DFT results

When NiPd2Ti5Si8 in #6 is calculated with DFT (r2SCAN), the theoretical VBM–CBM gap is 0.00 eV.
When AgOsTaO6 in #149 is calculated with OFR2, the magnetization M is 0.22 μB/atom.
When CuSc2 in #139 is calculated with DFT (PBEsol), the lowest optical-branch frequency at the BZ center (negative for an imaginary mode) is 150.7 cm⁻¹, the optical reflectivity at a wavelength of 589 nm is 55.35 %, the 589 nm refractive index is 1.816, the 589 nm extinction coefficient is 2.888, the 193 nm refractive index is 1.359 and the 193 nm extinction coefficient is 1.717.
We ran DFT (PBEsol) on Pt2Co4TaTi in #25 and found that its E_form is -0.46 eV/atom.
We ran CAM-B3LYP on SiGeS4 in #5 and found that its theoretical VBM–CBM gap is 6.82 eV.
When Sc2SbTe in #59 is calculated with DFT-LDA (remark: doubtful: it includes the strain energy of another functional's geometry), the E_form is -1.15 eV/atom.
We ran DFT (r2SCAN) on Hg6Mg2Sr in #71 ((001) in-plane biaxial strain of +3.6%, no out-of-plane cell relaxation) and found that its mean distance to the closest neighbouring atom is 2.984 Å, its smallest first-neighbour distance of mercury is 2.898 Å and its d_max from Hg to its first coordination shell is 4.012 Å.
We ran SOGGA on Sc2PtCu2 in I4/mmm and found that its theoretical VBM–CBM gap is 0.00 eV.
When AuPF6 in #225 is calculated with DFT-LDA, the lowest optical-branch frequency at the BZ center (negative for an imaginary mode) is -80.43 cm⁻¹.
We ran DFT-LDA on Al4GaRhSc in #123 and found that its volume per atom is 16.2 Å^3/atom.
When NiAgSn2 in P21/m (-4.5% uniaxial strain along [010], other dimensions held) is calculated with HSE12, the electronic density of states near the Fermi level (within about 0.2 eV) is 0.260 states/eV per atom.
We ran PET-OMat-S (machine-learned potential) on GeSn2Se2Te in #42 and found that its highest Gamma-point phonon wavenumber of the calculated cell is 127.7 cm⁻¹.
We ran BLYP on AlMgYLa in #99 (remark: doubtful: it includes the strain energy of another functional's geometry) and found that its E_form is -0.27 eV/atom.
We ran HISS on C4H10N2O4 in #56 ((010) in-plane biaxial strain of -1%) and found that its electron band mass is 2.82 mₑ.
We ran DFT (r2SCAN) on Cu2Rh3 in #166 and found that its electronic density of states near the Fermi level (within about 0.2 eV) is 1.018 states/eV per atom.
When PbK2Ge2Te4 in #12 is calculated with DFT (PBEsol) (remark: doubtful), the hole effective mass (harmonic mean over directions) is 0.249 mₑ.
When AuSr2AsO6 in #12 ((010) in-plane biaxial strain of +1.5%) is calculated with LMBJ, the electron band mass is 2.74 mₑ.
When RuTa2 in #12 is calculated with TM, the electronic density of states near the Fermi level (within about 0.2 eV) is 0.679 states/eV per atom.
We ran hybrid DFT (HSE06) on rhombohedral perovskite lanthanum gallate (+3.6% shear deformation between [0001] and [1-100]) (remark: doubtful) and found that its hole effective mass (harmonic mean over directions) is 1.269 mₑ.
We ran hybrid DFT (HSE06) on BiAlPt2ZrHf in #82 (under uniaxial strain of +2% in the [001] direction) and found that its theoretical VBM–CBM gap is 1.20 eV.
When MnCuSrGe2 in #119 (under uniaxial strain of +2% in the [001] direction) is calculated with DFT-LDA, the elastic strain energy is 1.666 meV/atom and the uniaxial stress (tension positive) is 1.341 GPa.
We ran DFT (PBEsol) on rock-salt InP in Fm-3m (at 1 GPa) and found that its compression modulus is 90 GPa. Experimentally, InP (NaCl, Fm-3m) has a bulk modulus of 130 GPa (high-pressure phase, extrapolated to zero pressure, ADXD).
When HfNb2WC4 in R3m is calculated with DFT (PBEsol), the elastic stiffness coefficient c33 is 555.1 GPa, the elastic stiffness coefficient c44 is 253.6 GPa, the ν_H is 0.223, the polycrystalline longitudinal sound velocity is 7.373 km/s, the S-wave velocity of the polycrystalline material is 4.402 km/s and the Debye temperature Θ_D from the average sound velocity is 651.1 K.
When SnTa2O6 in #15 (under uniaxial strain of -1% in the [010] direction) is calculated with DFT (r2SCAN), the elastic strain energy is 0.624 meV/atom and the uniaxial stress (tension positive) is -1.522 GPa.